First-principles data

ωB97M-V/SMD//B3LYP-D4 with no outer waters run on aqueous species SnCl3(OH)2(H2O)⁻, octahedral structure, 2S + 1 = 1 finished: lowest Sn–Cl Wiberg bond index = 0.60, Sn–Cl Wiberg bond index (highest value) = 0.62, tin–hydroxo Wiberg bond order (WBO) = 0.58, Wiberg bond order between Sn and coordinated water = 0.23